Calculated properties

Calculations on a substitutional cadmium impurity at the boron site in Al$_7$BN$_8$ (space group Cm) (chemically ordered alloy) with HSE (remark: a charge may not be stable; the carriers may be the host's own; not checked against measurements) yield a lowest stable charge of -3 e.